Computed values

Formula	Symmetry	Case	Method	Remark	Result
Pd2Sb3Se	P-3m1	(0001) surface	r²SCAN	-	adsorption energy of H by r2SCAN 0.33 eV; adsorption energy of O by r2SCAN 1.10 eV; adsorption energy of H less that of O by r2SCAN -0.77 eV
S2Se3Y6	R-3m	(01-111) slab	r²SCAN	-	adsorption energy of H by r2SCAN -1.28 eV; adsorption energy of Cl by r2SCAN -3.42 eV; adsorption energy of H less that of Cl by r2SCAN 2.14 eV
N6Ta3Zr	P21/m	(30-1) slab, slab: large	r²SCAN	-	adsorption energy of H by r2SCAN -0.617 eV
Mg3O6Ru	R-3	(01-12) slab, slab: large	r²SCAN	-	adsorption energy of H by r2SCAN -2.41 eV
B2 RhSc	Pm-3m	(110) slab	r²SCAN	-	adsorption energy of H by r2SCAN -0.95 eV; adsorption energy of S by r2SCAN -2.618 eV; adsorption energy of H less that of S by r2SCAN 1.67 eV
Hf2N4Zr3	C2/m	(31-2) slab, slab: large	r²SCAN	-	adsorption energy of H by r2SCAN -0.63 eV
A15 SbTa3	-	-	r²SCAN	-	adsorption energy of H by r2SCAN -1.00 eV
Co2GeLaN	Cmcm	(112) slab	r²SCAN	-	adsorption energy of H by r2SCAN -0.95 eV; adsorption energy of O by r2SCAN -0.98 eV; adsorption energy of H less that of O by r2SCAN 0.03 eV
FeGeMn4	Cm	(001) slab, slab: large	r²SCAN	-	adsorption energy of H by r2SCAN -0.56 eV; adsorption energy of N by r2SCAN -1.52 eV; adsorption energy of H less that of N by r2SCAN 0.96 eV
AlOsZr	Amm2	(100) slab	r²SCAN	-	adsorption energy of H by r2SCAN -0.706 eV; adsorption energy of CO by r2SCAN -2.27 eV; adsorption energy of H less that of CO by r2SCAN 1.56 eV
Ta5W4	I4/mmm	(110) surface	r²SCAN	-	adsorption energy of H by r2SCAN -1.12 eV
FeMn2Si	F-43m	(110) slab	r²SCAN	-	adsorption energy of H by r2SCAN -0.88 eV; adsorption energy of S by r2SCAN -2.70 eV; adsorption energy of H less that of S by r2SCAN 1.82 eV
Nb10C7	C2/m	(10-1) surface, slab: large	r²SCAN	-	adsorption energy of H by r2SCAN -1.03 eV; adsorption energy of Cl by r2SCAN -2.70 eV; adsorption energy of H less that of Cl by r2SCAN 1.67 eV
L10 CoPt	-	(101) slab	r²SCAN	-	adsorption energy of H by r2SCAN -0.54 eV; adsorption energy of S by r2SCAN -1.796 eV; adsorption energy of H less that of S by r2SCAN 1.26 eV
C6HfNb5	C2/m	-	r²SCAN	-	adsorption energy of H by r2SCAN 0.22 eV; adsorption energy of Cl by r2SCAN -1.67 eV; adsorption energy of H less that of Cl by r2SCAN 1.89 eV
Zr2O	P312	-	r²SCAN	−1.07 eV on another face	adsorption energy of H by r2SCAN -1.35 eV
Ag3GePd6	C2/m	(11-3) slab, slab: large	r²SCAN	-	adsorption energy of H by r2SCAN -0.55 eV; adsorption energy of S by r2SCAN -1.343 eV; adsorption energy of H less that of S by r2SCAN 0.79 eV
AlCeCu2Ni2	Cmmm	(110) slab	r²SCAN	-	adsorption energy of H by r2SCAN -0.91 eV; adsorption energy of CH3 by r2SCAN -0.13 eV; adsorption energy of H less that of CH3 by r2SCAN -0.77 eV
Nb3Ni3C	Fd-3m	(111) surface	r²SCAN	-	adsorption energy of H by r2SCAN -0.96 eV
FePt2Ti	I4/mmm	(112) slab	r²SCAN	-	adsorption energy of H by r2SCAN -0.548 eV
B2BaRh2	I4/mmm	(001) slab	r²SCAN	-	adsorption energy of H by r2SCAN -0.90 eV; adsorption energy of S by r2SCAN -2.20 eV; adsorption energy of H less that of S by r2SCAN 1.30 eV
ScSnZr2	Cmcm	(010) slab	r²SCAN	-	adsorption energy of H by r2SCAN 0.19 eV
Cu2Ta3	I4/mmm	(001) slab, slab: large	r²SCAN	-	adsorption energy of H by r2SCAN -0.70 eV
Fe4CoAl2	R-3m	(11-20) surface	r²SCAN	-	adsorption energy of H by r2SCAN -0.79 eV; adsorption energy of NH2 by r2SCAN -0.78 eV; adsorption energy of H less that of NH2 by r2SCAN -0.01 eV
VNi4Ge	C2/m	(100) surface	r²SCAN	-	adsorption energy of H by r2SCAN -0.93 eV; adsorption energy of CO by r2SCAN -2.12 eV; adsorption energy of H less that of CO by r2SCAN 1.19 eV
CuDyIn	P-62m	(11-21) slab	r²SCAN	-	adsorption energy of H by r2SCAN -0.994 eV; adsorption energy of CO by r2SCAN -1.73 eV; adsorption energy of H less that of CO by r2SCAN 0.74 eV
Pd5Sn3Sr	Pnma	(100) slab	r²SCAN	-	adsorption energy of H by r2SCAN -0.19 eV
B4HfZr	Pmmm	-	r²SCAN	-	adsorption energy of H by r2SCAN -1.05 eV; adsorption energy of N by r2SCAN -1.76 eV; adsorption energy of H less that of N by r2SCAN 0.71 eV
N6Ta5	P63/mcm	-	r²SCAN	-	adsorption energy of H by r2SCAN -1.15 eV
Al2BiSb	I-42d	-	r²SCAN	-	adsorption energy of H by r2SCAN 0.41 eV; adsorption energy of S by r2SCAN -0.63 eV; adsorption energy of H less that of S by r2SCAN 1.04 eV
MnSiY	Pnma	(101) slab	r²SCAN	-	adsorption energy of H by r2SCAN -1.09 eV; adsorption energy of N by r2SCAN -2.06 eV; adsorption energy of H less that of N by r2SCAN 0.96 eV
AlTi5Zn2	I4/mmm	(001) slab	r²SCAN	-	adsorption energy of H by r2SCAN -1.131 eV